| formula | symmetry | functional | result |
|---|---|---|---|
| SrCaTeO₅ | P1, #1 | PET-OMat-S (machine-learned potential) | arithmetic mean of the Voigt and Reuss shear moduli 23.74 GPa; Hill Young's modulus EH 65.25 GPa; Poisson's ratio from the Hill-averaged bulk and shear moduli 0.374; longitudinal sound velocity vl (polycrystalline) 5.260 km/s; aggregate shear-wave velocity VS 2.360 km/s; θD from elastic constants 312.4 K |
| Co₆CuNi₅ | Immm, #71 | EAM (force field) | arithmetic mean of the Voigt and Reuss shear moduli 72.13 GPa; Hill Young's modulus EH 190.4 GPa; Poisson's ratio from the Hill-averaged bulk and shear moduli 0.320; longitudinal sound velocity vl (polycrystalline) 5.544 km/s; aggregate shear-wave velocity VS 2.853 km/s; θD from elastic constants 426.4 K |
| Th₂NAsO | Cm, #8 | MACE-MPA-0+D3(BJ) (machine-learned potential) | arithmetic mean of the Voigt and Reuss shear moduli 65.82 GPa; Hill Young's modulus EH 167.6 GPa; maximum phonon frequency at Γ (simulation cell) 485.1 cm⁻¹; energy relative to the P3m1 ordering 0.490 meV atom⁻¹; Poisson's ratio from the Hill-averaged bulk and shear moduli 0.273; longitudinal sound velocity vl (polycrystalline) 4.660 km/s |
| HfTi₇B₄N₄ | Cm, #8 | PET-OMat-S (machine-learned potential) | arithmetic mean of the Voigt and Reuss shear moduli 151.8 GPa; Hill Young's modulus EH 370.1 GPa; Poisson's ratio from the Hill-averaged bulk and shear moduli 0.219; longitudinal sound velocity vl (polycrystalline) 8.329 km/s; aggregate shear-wave velocity VS 4.998 km/s; θD from elastic constants 752.6 K |
| LiCd₂GaSe₄ | I-4, #82 | MACE-MPA-0 (machine-learned potential) | arithmetic mean of the Voigt and Reuss shear moduli 15.76 GPa; Hill Young's modulus EH 41.26 GPa; C11 49.72 GPa; C12 30.92 GPa; C13 29.22 GPa; C33 47.08 GPa |
| Ba₄SO₃ | P-43m, #215 | DFT-PBEsol | arithmetic mean of the Voigt and Reuss shear moduli 5.09 GPa; Hill Young's modulus EH 14.74 GPa; C11 51.99 GPa; C12 43.85 GPa; C44 5.91 GPa |
| Rb₃K₂LiBi₂ | R-3m, #166 | DFT-PBEsol | arithmetic mean of the Voigt and Reuss shear moduli 5.48 GPa; Hill Young's modulus EH 14.23 GPa; C11 25.13 GPa; C12 8.99 GPa; C13 2.41 GPa |
| LiZrIrSi | F-43m | MACE-MPA-0 (machine-learned potential) | arithmetic mean of the Voigt and Reuss shear moduli 80.78 GPa; Hill Young's modulus EH 214.3 GPa; C11 279.0 GPa; C12 169.6 GPa; C44 105.0 GPa; Poisson's ratio from the Hill-averaged bulk and shear moduli 0.327 |